DFT results

- ordered Cs0.2Rb0.8Br in C2/m, #12: r2SCAN+rVV10 crystal density 3.17 g cm⁻³, E_compound − E_competing phases 63 meV per atom, cohesive energy 3.09 eV per atom
- Cs4Sb2O5 in Cm, #8: r2SCAN+rVV10 crystal density 4.90 g cm⁻³, E_compound − E_competing phases 3 meV per atom, cohesive energy 3.78 eV per atom
- Pd2CoTe2 in R-3m, #166: r²SCAN crystal density 7.95 g cm⁻³, E_compound − E_competing phases 149 meV per atom, cohesive energy 3.64 eV per atom, total DOS at the Fermi energy 0.54 per eV per atom
- Ir2HoSi in I4_1/amd, #141: GGA-PBE crystal density 13.35 g cm⁻³, E_compound − E_competing phases -36 meV per atom, total DOS at the Fermi energy 0.37 per eV per atom